According to BEEF-vdW, Hg7Se6Te [R3m, rhombohedral] (pressure: 0.5 GPa) has a volume of 32.4 Å³ per atom.

At the LAK level, PbFBr [Cmcm] (started as Cmcm) (remark: doubtful: it includes the strain energy of another functional's geometry) shows a formation energy of -2.07 eV per atom.

At the rMS-RPBEl level, RuAgPtNiAl4 [Pmmm, orthorhombic] shows a density of states within about 0.2 eV of the Fermi level of 0.279 states/eV per atom.

At the r2SCAN level, CdRhF6 [R-3, rhombohedral] shows a volume of 13.6 Å³ per atom.